Computed values

Within RPBE, Mo₂N (112̄0) (R3̄m, #166) (t_film = 5.8 Å) is found to have a WF of 3.53 eV. Measurements on Mo2N (phase not stated) find a work function of 5.33 eV.